crystal	space group	system	theory	remark	result
clean Co(0001)	-	ordered monolayer of the carboxylic acid C13H23F3O2 (R-COOH → RCOO* + ½ H2, R = 12,12,12-trifluorododecyl), 3.17 molecules/nm², 1 per cell	rev-vdW-DF2	this kind of calculation missed its lab check; such tilts were far too large	tilt angle of the tails relative to the surface normal 56 deg
a-GaZnO (Ga:Zn = 2:1)	-	O atom (neighbours Ga at 1.79 Å (which has 4 O), Ga at 1.82 Å (5 O); 3.53 Å from the defect) at an O vacancy with one H 3.0 Å away (charge -1; as H on metal; the missing O was bonded to 2 Ga and 2 Zn; the metals nearest to the vacant site are Ga at 1.1 Å, Ga at 1.7 Å, Zn at 2.5 Å, Ga at 3.2 Å and Zn at 3.4 Å)	r2SCAN	such values missed their lab check; a learned potential made the glass; metals trap two of the electrons; includes a lasting rearrangement of the glass	¹⁷O QCC (C_Q) -4.63 MHz; η (EFG) 0.77
intermetallic NiAl	No. 221	defect pair of copper and off-center oxygen, each replacing one nickel atom,, CsCl structure type, 108-site cell, separated by 4.39 Å (4.96 Å between the unrelaxed lattice sites), 1 common host neighbour(s), O with 4 Al and 1 Ni neighbours	r2SCAN	not checked against measurements; may include binding to the vacancy beside O	E_bind (> 0 attractive, < 0 repulsive) 0.008 eV
amorphous In-Ga oxide (In:Ga = 3:1)	-	O atom (bonded to 2 In and 1 Ga; 2.79 Å from the defect) at interstitial H (charge -1; as H on metal; nearest metals Ga at 1.6 Å, In at 2.4 Å, In at 3.1 Å, In at 3.3 Å and Ga at 3.6 Å)	r2SCAN	such values missed their lab check; a learned potential made the glass; usually not the lowest form at this charge; includes a lasting rearrangement of the glass	¹⁷O QCC (C_Q) 5.66 MHz; η (EFG) 0.32
SiH(CH3)3(ads) → SiH(CH3)2(ads) + CH3(ads) on F-covered Mo(110), initial F coverage 10.7 atoms nm⁻²	-	periodic surface cell of 1.12 square nanometres	harmonic transition-state theory on optB88-vdW//rev-vdW-DF2	the same calculation in rev-vdW-DF2 missed its lab check on clean surfaces' barriers; the layer rearranges into a higher form than its reference, and a lower one may exist; the layer has a lower arrangement that the search missed; only an estimate, as no saddle converged; may be too fast, as any rise to the separated fragments isn't counted	log10 of the forward rate constant in s⁻¹ at 200 °C -4.5; log10 of the forward rate constant in s⁻¹ at 300 °C -1.7; log10 of the forward rate constant in s⁻¹ at 400 °C 0.4
β-Ga2O3	C2/m	Fe on Ga's site next to In on Ga's site, charge 0, spin 5/2, on the Ga site with 6 O at a mean 2.00 Å and the Ga site with 6 O at a mean 2.00 Å, about C1 symmetry, nucleus: O with 1 Ga at 1.82 Å, 1 Fe at 1.94 Å and 1 In at 2.10 Å, 1.94 Å from the atom with the most spin	r2SCAN on HSE06 geometries	in a test radical the isotropic part was over 25% off the all-electron value	a_iso(¹⁷O) -16.5 MHz; ¹⁷O dipolar hyperfine coupling T (A∥ = a_iso + 2T) -2.29 MHz
Si(001) with an overlayer of Si4O5N2	-	Si atom (bonded to 3 O at 1.62 to 1.68 Å and 1 N at 1.75 Å; 4.4 Å from the defect's centre; 2.8 Å into the amorphous Si4O5N2 from the other interface) at interstitial H (charge +1; 4.9 Å into the amorphous Si4O5N2 from the interface) in a stack	HSE06 ΔSCF	atoms' shifts narrowly missed their lab check; one small model of the interface; the frozen core made Si's shifts 12% too large in test molecules; includes this model's interface dipole	Si 2p CLS vs. the average BE inside defect-free Si 4.61 eV
m-ZrO2	-	gallium dopant on a zirconium site neighboring a carbon dopant on an oxygen site, charge state +1, 3-fold coordinated O site, C1 symmetry	PBEsol at r2SCAN's lattice	the structure may be metastable in r2SCAN	average distance between the defect C atom and 2 neighboring O atoms 1.423 angstrom